Computed values

r²SCAN gives HgPtAsO6 (No. 163) a saturation magnetisation μ_0M_s of 0.11 T and a spin polarization at the Fermi level of -39 %. r²SCAN+rVV10 predicts that Ba2IrGa (No. 160) has a saturation magnetisation μ_0M_s of 0.033 T and a spin polarization at the Fermi level of 8 %. r²SCAN predicts that Sc2MnRu5B2 (P4/mbm) has a saturation magnetisation μ_0M_s of 0.19 T and a spin polarization at the Fermi level of 10 %. r²SCAN+U gives Rb2PbPuBr8 (No. 10) a saturation magnetisation μ_0M_s of 0.094 T. r²SCAN+U+rVV10 gives RbCu4Cl7 (Pmn21) a saturation magnetisation μ_0M_s of 0.085 T and a spin polarization at the Fermi level of -100 %. r²SCAN gives La5Ga3 (No. 140) a saturation magnetisation μ_0M_s of 0.076 T and a spin polarization at the Fermi level of 6 %. r²SCAN+U predicts that Ni2AlO4 (Imma) has a saturation magnetisation μ_0M_s of 0.17 T and a spin polarization at the Fermi level of -100 %. r²SCAN predicts that NbMnCo2 (No. 123) has a saturation magnetisation μ_0M_s of 1.30 T and a spin polarization at the Fermi level of 71 %.